Computed values

formula, symmetry, lab value, theory, result
In2Te3, Cm, "In2Te3 (α, F-43m): electron mass 0.7 m_e (density-of-states)", r2SCAN+rVV10, electron mass (at 9° from c) 0.19 m_e; electron mass (along b) 0.25 m_e; electron mass (at 9° from the normal to the bc plane) 0.46 m_e
TlPbMnBr5, C2/c, -, r2SCAN+U+rVV10, electron mass (along b) 0.75 m_e; electron mass (at 12° from [101]) 0.84 m_e; electron mass (at 7° from [10−1]) 2.1 m_e